Si3CGe2 (I-4m2) (-3.6% [110] uniaxial strain) was studied in r2SCAN, where its mean transverse normal strain equals 0.992 %.